DFT results

[rVV10] BaSbTe2F in P21/c: electron effective mass = 0.19 mₑ
[r2SCAN meta-GGA] sodium tantalate (NaTaO3) in Pm-3m, on the lattice of NaUO3 (remark: doubtful): electron effective mass = 0.50 mₑ
[vdW-DF-cx] C46H54Si2 in P-1 (remark: doubtful): electron effective mass = 4.86 mₑ
[DFT (PBEsol)] Al4In3As6Sb in Imm2, on the lattice of Ga3Al4As6Sb: electron effective mass = 0.11 mₑ
[AM05] rock-salt BaO in Fm-3m, +4.5% shear strain between [001] and [110] (remark: doubtful): electron effective mass = 0.48 mₑ [measured: unstrained BaO (phase not stated): electron mass 0.86 m_e (500 to 700 K, polaron, Hall mobility)]
[DFT (PBEsol)] MgZn4SeTe4 in R3m: electron effective mass = 0.11 mₑ
[r2SCAN-L] tin monosulfide (SnS) in P21/m: electron effective mass = 0.25 mₑ [measured: SnS (orthorhombic, Pnma): electron mass 0.45 m_e (density-of-states)]
[rSCAN] InSbS3Se in P1: electron effective mass = 0.41 mₑ
[r2SCAN+D4+SOC] LiSb3O4Br2 in Amm2, -2% biaxial strain in the (100) plane: electron effective mass = 0.53 mₑ
[AM05] Cd5ZnS3Se3 in P3m1, -0.75% biaxial strain in the (10-10) plane: electron effective mass = 0.10 mₑ
[r2SCAN meta-GGA] wurtzite MgO in P63mc: electron effective mass = 0.36 mₑ
[DFT (PBEsol)] Ba2YNbO6 in Fm-3m, -0.5% uniaxial strain along [111] (remark: doubtful): electron effective mass = 0.65 mₑ
[DFT-LDA] C10H8N2S in P-1, at 3 GPa: electron effective mass = 2.48 mₑ
[MS2] Sc2LiNaS4 in P3m1, -4.5% biaxial strain in the (0001) plane, other dimensions held: electron effective mass = 0.69 mₑ
[r2SCAN meta-GGA] In4Al2P5As in P3m1, +0.8% biaxial strain in the (0001) plane: electron effective mass = 0.11 mₑ
[MS0] Cd3SiS2F6 in P-3m1: electron effective mass = 0.45 mₑ